crystal & symmetry & method & ΔE$_f$ [eV per atom] & experimental value \\
\hline
BC$_4$Zr$_5$ & I4/m, no. 87 & r2SCAN & -0.89 & - \\
BrGaHg$_2$Te$_3$ & P2$_1$, no. 4 & r²SCAN+rVV10 & -0.34 & - \\
As$_2$S$_2$Se & Pmn2$_1$, no. 31 & r²SCAN+rVV10 & -0.15 & - \\
Bi2Ge4Se7 & Cm & r²SCAN+D4 & -0.27 & - \\
Mg$_4$N$_4$Zr & P$\bar{1}$, no. 2 & r2SCAN & -1.11 & - \\
V2MoN3 & P-6m2 & r2SCAN & -1.05 & - \\
Nd$_2$O$_9$Zr$_3$ & P$\bar{1}$, no. 2 & r2SCAN & -3.75 & - \\
LiScZr4Pt4Sn5 & R3m & r2SCAN & -0.98 & - \\
L10 MnPd & P4/mmm, no. 123 & r2SCAN & -0.55 & - \\
O$_6$Pb$_2$SbSc & R3, no. 146 & r2SCAN & -2.03 & - \\
Cs$_2$STe$_2$ & Cc, no. 9 & r²SCAN+rVV10 & -0.96 & - \\
AsHf$_4$Si$_3$Te$_4$ & Pmm2, no. 25 & r2SCAN & -0.82 & - \\
AsDySb$_2$Se$_6$ & P2$_1$/m, no. 11 & r²SCAN+rVV10 & -0.69 & - \\
rock-salt SeTh & - & r2SCAN & -1.72 & - \\
CaNa$_3$Nb$_4$O$_{12}$ & Pm, no. 6 & r²SCAN+rVV10 & -2.89 & - \\
Al$_4$LaSb$_5$ & P3m1, no. 156 & r2SCAN & -0.40 & - \\
Be5Ga2N2S5 & R3m & r2SCAN & -1.02 & - \\
S$_3$Se$_5$VW$_3$ & R3m, no. 160 & r²SCAN+rVV10 & -0.75 & - \\
Al$_4$As$_4$GeSi & R3m, no. 160 & HSE06 & -0.47 & - \\
Ca$_4$SnTe$_5$ & P$\bar{3}$m1, no. 164 & r2SCAN & -1.56 & - \\
Ga2As2H2ICl & Pm & HSE06+D3 & -0.40 & - \\
PdPtS$_3$ & P$\bar{1}$, no. 2 & r²SCAN+rVV10 & -0.26 & - \\
N$_4$SSc$_2$ & Fd$\bar{3}$m, no. 227 & r2SCAN & -0.70 & - \\
BeNiO3 & P63/mmc & r²SCAN+U & -1.57 & - \\
Al$_2$HfO$_5$ & Cmcm, no. 63 & r2SCAN & -3.40 & - \\
Hf$_3$Te$_2$Ti & P4mm, no. 99 & r²SCAN+D4 & -0.57 & - \\
KNaRuOsO6 & R-3 & r²SCAN+rVV10 & -1.44 & - \\
NbVO5 & P21/c & r²SCAN+U+rVV10 & -2.62 & - \\
Pd$_3$Te$_4$ & Fd$\bar{3}$m, no. 227 & r2SCAN & -0.34 & - \\
InN & P6$_3$mc, no. 186 & r2SCAN & -0.09 & InN (wurtzite, P63mc): formation enthalpy = -21 kJ/mol, or -0.109 eV/atom (298 K) \\
BaO$_9$Pb$_2$Si$_3$ & C2/c, no. 15 & r2SCAN & -2.62 & - \\
Ag$_2$AlGaTe$_4$ & I$\bar{4}$, no. 82 & r2SCAN & -0.39 & - \\